| crystal | symmetry | case | method | remark | result |
|---|---|---|---|---|---|
| KAsSeO6 | P312 | - | PBEsol | - | calculated Eg^dir 2.959 eV |
| In2Pd9La | P4/mmm | Cd substitutional on In, 1 in every 4 substituted | TM | doubtful: it includes the strain energy of another functional's geometry | ΔE_sub 0.95 eV |
| CrNb5 (010) surface | Cmmm | 20.0 Å thick film | r²SCAN+rVV10 | doubtful: the k-mesh, or the interpolation on it, may be too coarse | work function φ 4.66 eV |
| MnCaOS (100) surface | Cmc2_1 | 7.5 Å thick film | r2SCAN | not the ground state | largest local spin magnetic moment μ_spin 4.091 μ_B |
| orthorhombic antiperovskite Sr3SiO (100) surface | - | 7.1 Å thick film | r2SCAN | - | γ_surf 0.60 J m-2 |
| NiMnSe2 (10-10) surface | P-3m1 | 6.3 Å thick film | r²SCAN+rVV10 | - | D(E) averaged from about 0.2 eV below to about 0.2 eV above EF 0.556 states/eV per atom; spin polarization near the Fermi level 23.07 %; largest local spin magnetic moment μ_spin 4.376 μ_B |
| V2Fe | P-3m1 | (10-10) surface, 14.0 Å film | r²SCAN+rVV10 | - | γ_surf 3.65 J m-2 |
| AgCuHgGeTe4 | I-4 | neutral Te-on-Ge antisite, 32-atom cell, from the pure elements | r2SCAN | - | formation energy E_f 1.46 eV |
| Zn6Zr2Sc | - | thin (10-10)-oriented layer, ~13 Å slab cut parallel to the {11-20} planes of the hexagonal parent structure | HSE06 | - | work function φ 4.44 eV |
| TiPd2Sn | - | (100) film, about 8 Å thick ({110} on the underlying tetragonal axes), with Pt for the outermost Pd | HISS | - | D(E) averaged from about 0.2 eV below to about 0.2 eV above EF 0.579 states/eV per atom |
| BiInMg | Pnma | neutral Bi antisite on the In site, vs. pure elements, 24 atoms/cell | PET-OMAD-S (machine-learned potential) | - | formation energy E_f 0.52 eV |
| SnAgAu2 | P4/mmm | neutral Au antisite on the Ag site, 32-atom simulation cell | r2SCAN | - | average outward displacement of the defect's nearest neighbors 0.006 Å; maximum host-atom displacement 0.032 Å |
| GaRh2CaGe (100) surface | P4/nmm | 4.1 Å thick film | PET-OMAD-S (machine-learned potential) | - | γ_surf 1.25 J m-2 |
| InTi2Hf3 | - | thin (010)-oriented layer, film thickness ca. 13 Å, Miller indices {110} in the underlying tetragonal lattice, Al substitution at the outermost Ti positions | r2SCAN | - | D(E) averaged from about 0.2 eV below to about 0.2 eV above EF 1.126 states/eV per atom |
| NiAs-type aluminium phosphide (11-20) surface | - | 10.7 Å thick film | r²SCAN+D4 | - | D(E) averaged from about 0.4 eV below to about 0.4 eV above EF 0.173 states/eV per atom |
| Ni3Fe2Cu3 | Cmmm | - | PBEsol | - | D(E) averaged from about 0.4 eV below to about 0.4 eV above EF 0.997 states/eV per atom; spin polarization near the Fermi level -68.05 %; Voigt–Reuss–Hill shear modulus 70.97 GPa; VRH Young's modulus 189.8 GPa; maximum phonon frequency at Γ (simulation cell) 284.5 cm⁻¹; largest local spin magnetic moment μ_spin 2.812 μ_B |
| TlCsBr2 | R-3m | S substitutional on Br, 1 in every 14 substituted | SevenNet-l3i5 (machine-learned potential) | - | ΔE_sub 1.94 eV |
| Sc2HfIn | P4/mmm | Zr substituting for Sc, 1 in 16 | PBEsol | - | ΔE_sub 0.22 eV |
| MgBeSi2As3P | P1 | - | PBEsol | - | conduction-band effective mass 0.43 mₑ |
| TlGeF2Br | P2_1/m | nanosheet, number of layers: 3 | LDA | doubtful: the cell may not be fully relaxed | calculated Eg^dir 2.457 eV |
| BiLaO2Te | I4mm | - | PBEsol | - | bulk modulus B 74 GPa |
| Cu2Ag2TeO6 (010) surface | C2/m | 4.4 Å thick film | r2SCAN | not the ground state | largest local spin magnetic moment μ_spin 0.541 μ_B |
| fergusonite lutetium orthoniobate | - | Er substitutional on Lu, 1 in every 4 substituted | HSE06 | - | net magnetic moment of the simulation cell (spin only) 3 μ_B; largest local spin magnetic moment μ_spin 2.955 μ_B |
| AuPdBaGe2 | Cmme | Sr substitutional on Ba, 1 in every 6 substituted | r2SCAN | - | cell parameter a 6.430 Å; b lattice parameter 6.462 Å; cell parameter along the c axis 10.40 Å; average distance from the dopant site to its 18 nearest neighbors 3.488 Å; relative variation of the volume per atom -0.962 % |